r2SCAN+rVV10 predicts that the reaction PH2* → PH* + H* (decomposition of an adsorbed fragment; the group's H moves to a surface Si atom that is three or more bonds from its site, and its P atom bonds to a surface Si atom that is two bonds from its site) at the two atoms of one dimer (Si-PH2 and Si-H) on otherwise clean Si(001)-(2×1) with one subsurface C atom directly below the reaction site (2.36 nm² supercell) has a length of the newly formed H-Si bond in the product of 1.49 angstrom and a length of the newly formed P-Si bond in the product of 2.33 angstrom. r2SCAN+rVV10 predicts that the reaction GeH3* → GeH2* + H* (decomposition of an adsorbed fragment; the group's H moves to a surface Si atom that is two bonds from its site, and its Ge atom bonds to a surface Si atom that is bonded to its site) at the two atoms of one dimer (Si-GeH3 and Si-H) on otherwise clean 2×1-reconstructed Si(001) under an in-plane strain of +3.0% (2.51 nm² supercell) (remark: a bare dimer is flat rather than buckled in some state; on this stretched face a flat dimer may be lower; the path was followed in a higher electronic state) has a length of the newly formed H-Si bond in the product of 1.49 angstrom and a length of the newly formed Ge-Si bond in the product of 2.38 angstrom.